First-principles data

hafnium(IV) oxide in Pca21, Sc_Hf, charge 0, spin 1/2, about C1 symmetry, nucleus: Hf with 7 O at 2.03 to 2.24 Å, 2.24 Å from the atom with the most spin
functional: r2SCAN on HSE06 geometries
remark: a lower, rearranged state exists; the electron may be partly the host's own; the isotropic part lacks core polarization
isotropic ¹⁷⁷Hf hyperfine coupling a: -14.7 MHz
axial ¹⁷⁷Hf hyperfine coupling b (A∥ = a + 2b): 0.25 MHz